DFT results

| compound | symmetry | case | method | result |
|---|---|---|---|---|
| In4AlAs3Sb2 | Cm | - | HSE06 hybrid DFT | calculated band gap 0.00 eV |
| SnSi11 | P31m | neutral Cu interstitial, 36-atom cell | r2SCAN meta-GGA | largest shift of a host atom 0.071 Å |